Q: What does r²SCAN on HSE06 geometries give for Ta replacing Si in beta-silicon nitride (charge 0, spin 1/2, about Cs symmetry, nucleus: Si with 4 N at 1.70 to 1.73 Å, 3.2 Å from the atom with the most spin) (remark: the isotropic part lacks core polarization)?
A: The isotropic ²⁹Si hyperfine parameter A_iso is -29.5 MHz and the axial spin-dipolar term b of the ²⁹Si A-tensor (A∥ = a_iso + 2b) is -1.93 MHz.

Task: estimate the r²SCAN+rVV10//rev-vdW-DF2 result for scission of surface-bound CNC(CH₂)NC into surface-bound CH₂CNC and CN on Rh(111) (remark: not checked against measurements; the slab's lower magnetic state isn't used).
Answer: reaction energy E_rxn, non-interacting separate adsorbates 0.21 eV

Q: What does rev-vdW-DF2 give for scission of surface-bound CH₂C(CH₂)CO into surface-bound CH₂CCH₂ and CO on Ru(0001) (remark: this method missed its lab check)?
A: The activation energy (Ea) relative to the adsorbed reactant state is 0.43 eV.

Q: What does HSE06 give for H at an interstitial site paired with a substitutional Pd impurity in Si (silicon) (total magnetic moment 1 μB for q = 0 and 0 μB for q = -1) (remark: the spin is unsure; one vibration describes it poorly; such barriers missed their lab check, and real ones can be far lower)?
A: The classical barrier for electron capture at charge state 0 (configuration-coordinate diagram) is 0.23 eV and the Eb (Marcus), electron capture, q = 0 is 0.03 eV.

Q: What does G₀W₀@r²SCAN + r²SCAN relaxation energies give for P on O's site in cubic Y2O3 in Ia-3 (remark: an unsure finite-size correction; the host's gap may be too narrow; not converged with the cell's size; not checked against measurements)?
A: The (+/5+) CTL above the VBM is 2.61 eV.

Task: estimate the r2SCAN result for an O atom (bonded to 2 In and 1 Zn; 2.76 Å from the defect) at an O vacancy holding one H (charge -1; as H on metal; the missing O was bonded to 2 In and 1 Zn; nearest metals In at 2.0 Å, In at 2.1 Å, Zn at 2.7 Å, Zn at 3.5 Å and In at 3.6 Å) in low-density amorphous structure of InGaZnO₄ at 5.53 grams per cubic centimetre (remark: not checked against measurements; a learned potential made the glass; it may ionize in a larger cell; metals trap two of the electrons, and in HSE06 such forms are almost never as stable as charge +1; without the cell's charged background, about 0.2 eV higher per unit of positive charge; with the core hole its sign may differ).
Answer: initial-state O 1s binding energy relative to the average for oxygen in the defect-free film -0.22 eV and change in the atom's initial-state O 1s binding energy on introducing the defect 0.20 eV

Task: estimate the PBEsol on rescaled r²SCAN geometries (VASP) result for Ga_Al at the (111) intrinsic stacking fault in Al (aluminum) in Fm3̄m, cubic (remark: not checked against measurements).
Answer: ΔE_seg (site adjacent to the fault plane, nearest position, negative = segregation favored) -0.031 eV

Task: estimate the ωB97X-D3(BJ) result for gaseous WFCl⁺ (quartet, cation of: chlorofluorotungsten).
Answer: zero point energy (ZPE) 0.085 eV

Q: What does harmonic transition-state theory on optB88-vdW//rev-vdW-DF2 give for the reaction SiHI2* → SiHI* + I* on Co/Si-terminated CoSi(100) (remark: the same calculation in rev-vdW-DF2 missed its lab check on barriers)?
A: The log10 k_fwd (s⁻¹) at 200 °C is 12.1, the log10 k_fwd (s⁻¹) at 300 °C is 12.2 and the log10 k_fwd (s⁻¹) at 400 °C is 12.3.

Q: What does DD-r²SCAN give for Ni at an interstitial site in GaN (gallium nitride) (total magnetic moment 2 μB for q = +2 and 1 μB for q = +1) (remark: one vibration describes it poorly; such values missed their lab check)?
A: The Huang–Rhys S of the final charge state +2 after a vertical transition at the geometry of charge state +1 is 50, the energy of the effective phonon mode at charge +2, 1D configuration coordinate for the +2/+1 transition is 21 meV, the Huang–Rhys S of the final charge state +1 after a vertical transition at the geometry of charge state +2 is 43, the energy of the effective phonon mode at charge +1, 1D configuration coordinate for the +2/+1 transition is 18 meV, the emission FWHM at 0 K for electron capture in charge state +2 is 0.34 eV and the emission FWHM at 0 K for hole capture in charge state +1 is 0.36 eV.

Task: estimate the RPBE result for cluster of 5 W atoms on Ti(0001) (best structure from the search, no reaction with the substrate) (remark: the same calculation in r2SCAN+rVV10 missed its lab check; the slab's magnetism may be an artefact).
Answer: binding energy per atom relative to isolated adatoms (positive = bound) 0.93 eV, energy required to detach a single atom from the cluster onto the bare surface as an isolated adatom 1.06 eV, energy per atom relative to the bulk metal 1.32 eV and cluster binding energy per atom with respect to atoms in vacuum (> 0 if bound) 6.34 eV

Task: estimate the HSE06 on r²SCAN geometries result for the P63mc phase of GaN incorporating 1.2×10²¹ Ge atoms per cm³ in place of 2.78% of its N atoms (non-SOC calculation, ordered array of neutral impurities, host at its undoped r2SCAN lattice constants) (remark: not checked against measurements).
Answer: ΔE_VBM (doped minus undoped, host cores aligned) -0.125 eV, unfolded spectral weight of the valence band maximum 77 %, Ge-projected weight of the valence-band edge 0.9 %, valence band edge spin splitting (minority minus majority) 0.019 eV, CBM energy of the doped crystal relative to the pristine CBM, after alignment at the host cores 0.093 eV and Bloch spectral weight of the CB edge 93 %

Q: What does HSE06-D3(BJ)//r²SCAN+rVV10 with a ωB97M-V cluster correction give for the etch step (*O)3SiF + MeOH(g) → (*O)2SiF(OCH3) + *OH (MeOH breaking the Si-O back bond) on SiO₂ (amorphous, OH surface density 4.1/nm²) (Si center, neighbors before reaction F (1.58 Å), O (1.60 Å), O (1.61 Å) and O (1.63 Å), scission of the 1.63 Å bond, 1.45 nm² cell) (remark: r2SCAN+rVV10 missed its lab check on barriers; one patch of a glass that a learned potential made; one site of one small amorphous model; the reference surface relaxed to a lower form; the surface is metastable, as it has a lower form)?
A: The activation energy Ea with respect to the adsorbed reactant state is 1.50 eV, the transition state energy ETS referenced to the free reactants is 0.89 eV and the ΔE‡_rev is 2.01 eV.

Q: What does ωB97M-V//ωB97X-D3(BJ) give for gaseous TaF2(OH) (name: difluoro(hydroxo)tantalum)?
A: The Ta-centred 5d character of the orbital holding the additional electron in the structurally relaxed anion is 82 %, the Ta-centred 6s character of the orbital holding the additional electron in the structurally relaxed anion is 6 %, the excess-electron orbital weight outside the occupied free-atom shells (relaxed anion) is 5 % and the r_rms (added-electron orbital, anion at its optimized geometry) is 1.5 angstrom.

Q: What does rev-vdW-DF2 give for AlH2Cp adsorbed on Al-terminated Al3Ta(110)?
A: The zero-point energy change on adsorption (ΔZPE) is 0.04 eV, the net QTAIM charge on the adsorbate is -1.00 e, the work function change upon adsorption at one adsorbate per 1.4 nm² is -0.32 eV and the highest harmonic vibrational frequency of the adsorbate is 3129 cm⁻¹.

Task: estimate the r2SCAN result for an O atom (bonded to 2 In and 1 Zn at 1.93 to 2.17 Å) in amorphous In-Ga-Zn oxide (In:Ga:Zn = 1:1:2) (defect-free, quenched sample 2) (remark: such values missed their lab check; a learned potential made the glass).
Answer: ¹⁷O C_Q 6.29 MHz and EFG tensor asymmetry 0.15

Task: estimate the rev-vdW-DF2//r²SCAN+rVV10 result for the reaction Zn(OCH3)* + F* + CH3OH(g) → Zn(OCH3)2* + HF(g) at a top Zn atom (originally bonded to 4 F and 1 O) on fluorinated w-ZnO(101̄0) (11.9 F/nm²) (1.34 nm² surface cell) (remark: not checked against measurements; the surface is metastable, as it has a lower form).
Answer: reaction energy of ligand uptake 0.10 eV

Task: estimate the r²SCAN + a Boltzmann size-effect model result for Au (gold) ((111) surface orientation, [101̄] transport direction, no grain boundaries, purely diffuse surface scattering).
Answer: resistivity at 295 K for a film thickness of 5 nm 8.15 μΩ-cm, resistivity at 295 K for a film thickness of 10 nm 5.76 μΩ-cm and resistivity at 295 K for a film thickness of 20 nm 4.42 μΩ-cm

Q: What does RPBE give for regular Ga–O bond near the interface between amorphous InGaZnO₄ and amorphous HfO₂ on top of it (1.4 Å into the amorphous InGaZnO4 from interface 1, total charge 0, reaction: among the atoms of Ga-O + H2, a step that breaks Ga-H, Ga-H and O-H and forms Ga-H, Ga-H and O-H) (remark: one path at one site in one model; a more direct path may be much lower; not checked against measurements)?
A: The ETS − EIS is 0.83 eV and the activation energy for the reverse reaction, Ea,r is 1.27 eV.

Q: What does TASK on r²SCAN+rVV10 geometries give for 2H-phase MoS₂ (P63/mmc) with 12.5% substitution of Ta for Mo (dopant density 2.3×10²¹ cm⁻³) (layered crystal in bulk form, neutral dopant superlattice, r2SCAN+rVV10 cell parameters of the undoped host, SOC excluded) (remark: the same calculation in HSE06 missed its lab check; the band edge that is followed isn't the host's outermost in this method)?
A: The calculated band gap change of the undoped host at the same hole concentration in a jellium background is 0.017 eV.

Q: What does optB88-vdW//rev-vdW-DF2 give for splitting of chemisorbed SiHCH₂CHCH₂ into adsorbed SiCH₂CHCH₂ and a hydrogen adatom on Si-terminated CoSi₂(111) (remark: not checked against measurements)?
A: The reaction energy E_rxn, non-interacting separate adsorbates is -0.08 eV.

Task: estimate the RPBE//rev-vdW-DF2 result for the reaction Ti(N(CH3)2)2Cp(NH)* + H* → Ti(N(CH3)2)Cp(NH)* + HN(CH3)2* on N/Ti-terminated TiN(100).
Answer: activation energy Ea (reference: reactants adsorbed separately) 0.99 eV

Task: estimate the r²SCAN+rVV10 + harmonic transition-state theory on rescaled r²SCAN geometries and vibrations result for H diffusing interstitially in VC (vanadium carbide) in Fm3̄m, cubic (without tunneling correction, p(H₂) = 1 bar, dilute limit assumed, compound formation ignored) (remark: not checked against measurements; run without spin, though r2SCAN would give the crystal moments).
Answer: log10 P (permeability in atoms/m/s, T = 100 °C) -7.9, log10 P (permeability in atoms/m/s, T = 400 °C) 4.4 and log10 P (permeability in atoms/m/s, T = 800 °C) 10.1

Q: What does HSE06 on r²SCAN geometries give for an In atom (bonded to 6 O; 3.86 Å from the defect) at interstitial H (charge +1; as a hydroxyl; nearest metals Zn at 2.5 Å, Zn at 2.5 Å, Zn at 2.5 Å, In at 2.6 Å and In at 2.7 Å) in amorphous In-Ga-Zn oxide (In:Ga:Zn = 2:1:2) (remark: such values missed their lab check, which had only other elements; a learned potential made the glass; the structure isn't a minimum in HSE06)?
A: The ¹¹⁵In C_Q is 365 MHz.

Q: What does LDA give for ZrO₂ in the tetragonal P42/nmc structure with Mg replacing 3.12% of the cations, charge-balanced by vacancies on 1.56% of the O sites (Zr₃₁MgO₆₃ SQS supercell, one configuration, matched to the polar phase's (111) plane at 0% biaxial strain, own lowest-energy orientation) (remark: the same calculation in r2SCAN+rVV10 missed its lab check)?
A: The εr^S (static, mean) is 39.7, the strain-clamped static relative permittivity normal to the film, c axis at about 55° to the normal is 38.2, the lowest eigenvalue of the clamped static dielectric tensor is 20.8, the intermediate principal value of the clamped static dielectric tensor is 48.6 and the highest principal static k value at fixed strain is 49.8.

Q: What does rev-vdW-DF2 give for the reaction Mo(NH3)I* → Mo(NH2)I* + H* on Mo/N-terminated β-Mo2N(001) (remark: this method missed its lab check)?
A: The activation energy (Ea) relative to the adsorbed reactant state is 0.78 eV.

Q: What does harmonic transition-state theory on r²SCAN+rVV10//rev-vdW-DF2 give for splitting of chemisorbed TiCl₃ into adsorbed TiCl₂ and a chlorine adatom on Al-terminated Al₃Ti(110) (remark: the same calculation in rev-vdW-DF2 missed its lab check on barriers; may include the slab's own magnetism)?
A: The log10 k_fwd (s⁻¹) at 200 °C is 8.9, the log10 k_fwd (s⁻¹) at 300 °C is 9.6, the log10 k_fwd (s⁻¹) at 400 °C is 10.1 and the log10 of the site-normalized backward rate constant in s⁻¹ at unit coverages, 300 °C is 11.6.

Q: What does r²SCAN+rVV10 give for one Kr atom in amorphous Si₄₀O₄₀N₁₈C₁₀H₁₄ cell representing SiOCN with 11 at.% H (at one cell's bottleneck, in a ring of 9 Si, 2 C, 4 N and 3 O atoms, centred 1.82 Å from the nearest atom of the undisturbed glass, closest contact Kr to H 2.44 Å, at the transition state) (remark: the glass is a bond-switching model)?
A: The net charge on the Kr atom by Bader partitioning is 0.02 e, the greatest distance moved by any atom of the glass is 1.48 angstrom and the strain energy of the glass network is 0.75 eV.

Q: What does HSE06 on r²SCAN geometries give for InGaZnO₄ (space group R3m) doped with 1.4×10²¹ cm⁻³ Hf on 11.1% of the Ga sites (non-SOC calculation, crystal with distinct Ga and Zn layers, ordered array of charge-neutral dopants, undoped lattice constants from r2SCAN) (remark: this method missed its lab check)?
A: The rigid-band blue shift of the absorption edge of the undoped host at the same electron density is 1.341 eV, the rigid-band electron optical effective mass of the undoped host at equal carrier density is 0.455 m_0 and the unscreened plasmon energy of the undoped host at matched electron density in the rigid-band approximation (RBA) is 2.03 eV.

Task: estimate the ωB97M-V//ωB97X-D3(BJ) result for gaseous InMe2(SiCl3) (name: dimethyl(trichlorosilyl)indium).
Answer: weight of Cl-centered 3p orbitals in the vertical-ionization hole orbital 31 %, weight of C-centered 2p orbitals in the vertical-ionization hole orbital 18 %, weight of Si-centered 3p orbitals in the vertical-ionization hole orbital 17 %, weight of In-centered 5p orbitals in the vertical-ionization hole orbital 16 %, weight of Si-centered 3s orbitals in the vertical-ionization hole orbital 9 % and hole-orbital weight outside the occupied free-atom shells (vertical ionization) 6 %

Q: What does PBE0-D3(BJ) give for the gas-phase reaction Ti(NMe2)3(OiPr) → Ti(NMe2)3(OH) + propene?
A: The transition-state imaginary wavenumber (magnitude) is 1840 cm⁻¹, the d(C-H) of the breaking bond in the transition state is 1.320 angstrom, the d(O-C) of the breaking bond in the transition state is 2.008 angstrom and the d(O-H) of the forming bond in the transition state is 1.332 angstrom.

Task: estimate the r2SCAN result for amorphous indium gallium zinc oxide (In:Ga:Zn = 1:3:2 in atomic ratio) with interstitial hydrogen (+1 charge state, Ga–OH–In hydroxyl, d(Ga–O) = 1.87 Å, d(In–O) = 2.20 Å, d(H···O) = 2.15 Å to the next O) (remark: a learned potential made the glass; this method's wavenumbers just missed their lab check).
Answer: ν_O-H (harmonic) 3565 cm⁻¹, interatomic distance of the O–H bond 0.975 angstrom and QTAIM charge of H 0.61 e